Simulation summary

HSE06 predicts that TaW2Cu [Fm-3m] (remark: doubtful: it includes the strain energy of another functional's geometry) has a heat of formation of 0.6 eV per atom. PBEsol gives MnCo2Ni5 [Cmmm] a density of states within about 0.2 eV of the Fermi energy of 1.189 states/eV per atom, a spin polarisation near the Fermi level of -38.98 % and a maximum local spin moment of 2.859 Bohr magnetons.